DFT results

formula	case	method	remark	¹¹⁵In NQCC (C_Q) [MHz]
amorphous InGaZnO4	In atom (bonded to 6 O at 2.07 to 2.28 Å), defect-free, quenched sample 2	LAK on r2SCAN geometries	such values missed their lab check, which had only other elements; a learned potential made the glass	-148